Relaxed structures from a DFT study of In at the Σ19 (116)[1-10] symmetric tilt grain boundary in bcc Mo

They can include metastable forms and reference structures, such as a clean host or a free molecule. Learned potentials proposed many of the starting structures, and made any amorphous part.

A slab (InMo107), relaxed in r2SCAN with the first 14 atoms held:
108
Lattice="4.4559 6.867 0 -4.4559 6.867 0 0 0 39.98" pbc="T T F"
Mo -1.113 6.954 18.646
Mo 3.343 6.954 18.646
Mo 1.115 4.88 19.193
Mo 1.115 11.747 19.193
Mo -1.113 2.616 19.312
Mo -1.113 9.483 19.312
Mo 1.115 2.745 20.704
Mo -1.113 4.949 20.741
Mo 1.115 9.612 20.704
Mo -1.113 11.816 20.741
Mo -3.341 7.062 21.288
Mo 1.115 7.062 21.288
Mo -1.113 2.389 22.086
Mo -1.113 9.256 22.086
Mo -1.113 4.172 6.501
Mo -1.113 11.039 6.501
Mo 1.115 1.927 7
Mo 1.115 8.794 7
Mo -1.113 6.517 7.424
Mo 3.343 6.517 7.425
Mo 1.115 4.428 7.796
Mo 1.115 11.294 7.796
Mo -1.113 2.309 8.277
Mo -1.113 9.176 8.276
Mo -3.34 6.997 8.816
Mo 1.115 6.997 8.816
Mo -1.113 4.837 9.398
Mo -1.113 11.704 9.398
Mo 1.115 2.669 9.898
Mo 1.115 9.536 9.898
Mo -1.113 7.357 10.407
Mo 3.343 7.357 10.407
Mo -3.341 5.185 10.885
Mo 1.115 5.185 10.885
Mo -1.113 3.007 11.396
Mo -1.113 9.874 11.396
Mo -3.34 7.706 11.908
Mo 1.115 7.706 11.908
Mo -1.113 5.545 12.441
Mo 3.343 5.545 12.441
Mo 1.115 3.384 12.954
Mo 1.115 10.251 12.954
Mo -1.113 8.072 13.437
Mo 3.343 8.072 13.437
Mo -3.341 5.914 13.975
Mo 1.115 5.914 13.975
Mo -1.113 3.741 14.47
Mo -1.113 10.608 14.47
Mo -3.341 8.429 14.959
Mo 1.115 8.429 14.959
Mo -1.113 6.264 15.511
Mo 3.343 6.263 15.511
Mo 1.115 4.11 16.023
Mo 1.115 10.977 16.023
Mo -1.113 1.899 16.448
Mo -1.113 8.765 16.449
Mo -3.341 6.627 17.088
Mo 1.115 6.627 17.088
Mo -1.113 4.5 17.547
Mo -1.113 11.368 17.548
Mo 1.115 2.259 17.933
Mo 1.115 9.126 17.933
Mo 1.115 4.638 22.429
Mo 1.115 11.505 22.429
Mo -1.113 6.748 22.876
Mo 3.343 6.747 22.876
Mo 1.115 2.021 23.543
Mo 1.115 8.888 23.543
Mo -1.113 4.237 23.958
Mo -1.113 11.102 23.963
Mo -3.342 6.388 24.459
Mo 1.116 6.387 24.459
Mo -1.113 8.548 25.03
Mo 3.343 8.546 25.036
Mo 1.115 3.866 25.506
Mo 1.114 10.733 25.506
Mo -1.113 6.038 26.005
Mo 3.343 6.038 26.002
Mo -3.34 8.197 26.542
Mo 1.114 8.197 26.542
Mo -1.113 3.504 27.026
Mo -1.113 10.369 27.048
Mo -3.34 5.67 27.541
Mo 1.113 5.67 27.541
Mo -1.113 7.825 28.072
Mo 3.343 7.826 28.083
Mo 1.123 3.132 28.576
Mo 1.107 9.999 28.576
Mo -1.113 5.305 29.091
Mo 3.343 5.307 29.093
Mo -3.345 7.484 29.57
Mo 1.118 7.484 29.57
Mo -1.113 2.81 30.083
Mo -1.113 9.638 30.134
Mo 1.113 4.967 30.587
Mo 1.116 11.834 30.588
Mo -1.113 7.094 31.15
Mo 3.342 7.112 31.167
Mo 1.085 2.441 31.67
Mo 1.144 9.308 31.67
Mo -1.113 11.465 32.14
Mo -1.113 4.539 32.199
Mo -3.322 6.651 32.561
Mo 1.095 6.651 32.562
Mo -1.113 2.078 32.973
Mo 1.169 4.244 33.455
In -1.113 8.815 33.503
Mo 1.06 11.111 33.455

A slab (InMo107), relaxed in r2SCAN with the first 14 atoms held:
108
Lattice="4.4559 6.867 0 -4.4559 6.867 0 0 0 39.98" pbc="T T F"
Mo -1.113 6.954 18.646
Mo 3.343 6.954 18.646
Mo 1.115 4.88 19.193
Mo 1.115 11.747 19.193
Mo -1.113 2.616 19.312
Mo -1.113 9.483 19.312
Mo 1.115 2.745 20.704
Mo -1.113 4.949 20.741
Mo 1.115 9.612 20.704
Mo -1.113 11.816 20.741
Mo -3.341 7.062 21.288
Mo 1.115 7.062 21.288
Mo -1.113 2.389 22.086
Mo -1.113 9.256 22.086
Mo -1.113 4.165 6.501
Mo -1.113 11.032 6.501
Mo 1.115 1.92 7
Mo 1.115 8.787 7
Mo -1.113 6.51 7.424
Mo 3.343 6.51 7.424
Mo 1.115 4.42 7.796
Mo 1.115 11.287 7.796
Mo -1.113 2.302 8.277
Mo -1.113 9.169 8.277
Mo -3.341 6.99 8.816
Mo 1.115 6.99 8.817
Mo -1.113 4.83 9.398
Mo -1.113 11.697 9.398
Mo 1.115 2.663 9.898
Mo 1.115 9.53 9.898
Mo -1.113 7.351 10.407
Mo 3.343 7.351 10.407
Mo -3.341 5.179 10.885
Mo 1.115 5.179 10.885
Mo -1.113 3.001 11.396
Mo -1.113 9.868 11.396
Mo -3.341 7.7 11.908
Mo 1.115 7.7 11.909
Mo -1.113 5.54 12.441
Mo 3.343 5.54 12.441
Mo 1.115 3.379 12.954
Mo 1.115 10.246 12.954
Mo -1.113 8.068 13.437
Mo 3.343 8.068 13.437
Mo -3.341 5.91 13.975
Mo 1.115 5.91 13.975
Mo -1.113 3.737 14.47
Mo -1.113 10.604 14.47
Mo -3.341 8.425 14.96
Mo 1.115 8.425 14.96
Mo -1.113 6.26 15.511
Mo 3.343 6.26 15.511
Mo 1.115 4.107 16.024
Mo 1.115 10.974 16.024
Mo -1.113 1.896 16.448
Mo -1.113 8.763 16.448
Mo -3.341 6.624 17.087
Mo 1.115 6.625 17.088
Mo -1.113 4.499 17.548
Mo -1.113 11.366 17.548
Mo 1.115 2.257 17.934
Mo 1.115 9.124 17.935
Mo 1.115 4.639 22.434
Mo 1.115 11.504 22.431
Mo -1.113 6.75 22.873
Mo 3.343 6.75 22.873
Mo 1.115 2.024 23.544
Mo 1.115 8.89 23.547
Mo -1.113 4.239 23.96
Mo -1.113 11.106 23.96
Mo -3.341 6.39 24.466
Mo 1.115 6.39 24.461
Mo -1.112 8.55 25.027
Mo 3.342 8.55 25.027
Mo 1.115 3.867 25.514
Mo 1.115 10.731 25.514
Mo -1.109 6.039 26
Mo 3.339 6.039 26
Mo -3.341 8.195 26.539
Mo 1.115 8.194 26.558
Mo -1.113 3.513 27.032
Mo -1.112 10.38 27.032
Mo 1.115 5.674 27.548
Mo -3.341 5.676 27.552
Mo -1.105 7.836 28.06
Mo 3.335 7.836 28.06
Mo 1.115 3.137 28.575
Mo 1.115 10.001 28.584
Mo -1.111 5.312 29.095
Mo 3.342 5.312 29.096
Mo -3.341 7.472 29.556
Mo 1.115 7.461 29.628
Mo -1.123 2.797 30.088
Mo -1.102 9.664 30.088
Mo 1.115 4.939 30.625
Mo 1.115 11.833 30.599
Mo -1.146 7.129 31.121
Mo 3.377 7.129 31.121
Mo 1.115 2.376 31.623
Mo 1.115 9.333 31.671
Mo -1.075 4.585 32.197
Mo -1.15 11.452 32.197
Mo -3.341 6.639 32.55
Mo -1.07 2.201 33.015
In 1.115 6.75 33.023
Mo -1.155 9.068 33.015
Mo 1.116 3.869 33.519
Mo 1.115 11.09 33.455

A slab (InMo107), relaxed in r2SCAN with the first 14 atoms held:
108
Lattice="4.4559 6.867 0 -4.4559 6.867 0 0 0 39.98" pbc="T T F"
Mo -1.113 6.954 18.646
Mo 3.343 6.954 18.646
Mo 1.115 4.88 19.193
Mo 1.115 11.747 19.193
Mo -1.113 2.616 19.312
Mo -1.113 9.483 19.312
Mo 1.115 2.745 20.704
Mo -1.113 4.949 20.741
Mo 1.115 9.612 20.704
Mo -1.113 11.816 20.741
Mo -3.341 7.062 21.288
Mo 1.115 7.062 21.288
Mo -1.113 2.389 22.086
Mo -1.113 9.256 22.086
Mo -1.11 4.097 6.528
Mo -1.11 10.607 6.464
Mo 1.16 2.073 6.969
In 3.344 6.62 6.959
Mo 1.076 8.939 6.97
Mo -1.11 6.51 7.433
Mo 1.156 4.458 7.787
Mo 1.079 11.325 7.787
Mo -1.111 2.339 8.311
Mo -1.11 9.116 8.361
Mo -3.305 7.003 8.862
Mo 1.083 7.003 8.862
Mo -1.111 4.839 9.384
Mo -1.111 11.68 9.358
Mo 1.107 2.67 9.896
Mo 1.127 9.537 9.896
Mo -1.111 7.346 10.426
Mo 3.345 7.334 10.353
Mo -3.34 5.185 10.887
Mo 1.118 5.185 10.887
Mo -1.111 3.006 11.399
Mo -1.111 9.877 11.407
Mo -3.347 7.709 11.925
Mo 1.124 7.709 11.925
Mo -1.111 5.548 12.428
Mo 3.344 5.546 12.433
Mo 1.116 3.387 12.951
Mo 1.117 10.254 12.951
Mo -1.112 8.069 13.444
Mo 3.344 8.069 13.424
Mo -3.344 5.914 13.979
Mo 1.12 5.914 13.979
Mo -1.112 3.738 14.47
Mo -1.112 10.608 14.469
Mo -3.341 8.43 14.967
Mo 1.117 8.43 14.967
Mo -1.112 6.265 15.505
Mo 3.344 6.265 15.51
Mo 1.116 4.11 16.025
Mo 1.116 10.977 16.025
Mo -1.112 1.898 16.446
Mo -1.112 8.767 16.449
Mo -3.34 6.627 17.09
Mo 1.116 6.627 17.09
Mo -1.112 4.5 17.549
Mo -1.112 11.369 17.546
Mo 1.114 2.26 17.936
Mo 1.116 9.126 17.936
Mo 1.115 4.636 22.432
Mo 1.115 11.502 22.432
Mo -1.113 6.747 22.876
Mo 3.343 6.747 22.876
Mo 1.115 2.02 23.544
Mo 1.115 8.886 23.544
Mo -1.113 4.236 23.96
Mo -1.113 11.103 23.96
Mo -3.341 6.385 24.46
Mo 1.115 6.385 24.46
Mo -1.113 8.544 25.034
Mo 3.343 8.544 25.033
Mo 1.115 3.862 25.513
Mo 1.115 10.729 25.513
Mo -1.113 6.033 26.004
Mo 3.343 6.033 26.004
Mo -3.341 8.191 26.546
Mo 1.115 8.191 26.546
Mo -1.113 3.503 27.029
Mo -1.113 10.37 27.029
Mo -3.341 5.664 27.539
Mo 1.115 5.664 27.539
Mo -1.113 7.824 28.077
Mo 3.343 7.823 28.076
Mo 1.115 3.124 28.585
Mo 1.115 9.991 28.585
Mo -1.113 5.303 29.097
Mo 3.343 5.303 29.097
Mo -3.341 7.474 29.575
Mo 1.115 7.474 29.575
Mo -1.113 2.786 30.085
Mo -1.113 9.653 30.085
Mo 1.115 4.953 30.585
Mo 1.115 11.82 30.585
Mo -1.113 7.112 31.167
Mo 3.343 7.112 31.167
Mo 1.115 2.424 31.706
Mo 1.115 9.291 31.706
Mo -1.113 4.543 32.186
Mo -1.113 11.411 32.186
Mo -3.341 6.632 32.558
Mo 1.115 6.632 32.558
Mo -1.113 2.048 32.984
Mo -1.113 8.915 32.983
Mo 1.115 4.286 33.481
Mo 1.115 11.153 33.481
